Simulation summary

compound	symmetry	theory	per-axis rms displacement of Sr atoms from equilibrium at 298 K [Å]	per-axis rms displacement of V atoms from equilibrium at 298 K [Å]	per-axis rms displacement of O atoms from equilibrium at 298 K [Å]
Sr5V3O13	P63/m	r2SCAN meta-GGA	0.097	0.080	0.127